DFT results

Formula	Space group	Theory	Result	experiment
Sc5CS4	#87	r²SCAN	compression modulus 106 GPa	-
orthorhombic Sc2W3O12	-	r²SCAN	modulus of rigidity 25.0 GPa; Young's modulus of elasticity 60.6 GPa; Poisson's ratio σ 0.21; calculated density 4.43 g/cm3; bulk modulus 31.6 GPa; AU 0.90	density = 4440 kg/m³
Na2BaPbCl6	#146	r²SCAN+rVV10	electron band mass 1.10 m_e	-
Y3Rh4In	#123	r²SCAN	hyperbolic spectral bandwidth Δ(ħω) 0.00 eV; average interband contribution to Im(ε) in the 800–2500 nm range 36	-
NdTeCl	P4/nmm	r²SCAN+rVV10	electron band mass 0.38 m_e	-
LiBiNpS4	Imma	r²SCAN+rVV10	enthalpy of formation -1.27 eV atom⁻¹	-
Y3ZrCu4	#123	r²SCAN	wavelength of the reflectance dip 410 nm; reflectance R(λ_dip) 32 %	-
Na2CdOsO6	P21/c	r²SCAN	EFG Vzz (Na) -0.70 ×10²¹ V/m²; EFG asymmetry parameter η at the Na site 0.46; Na quadrupolar coupling constant CQ (absolute value) 1.75 MHz; maximum sodium nuclear quadrupole resonance (NQR) frequency 0.906 MHz; EFG Vzz (Cd) 2.29 ×10²¹ V/m²; EFG asymmetry parameter η at the Cd site 0.92	-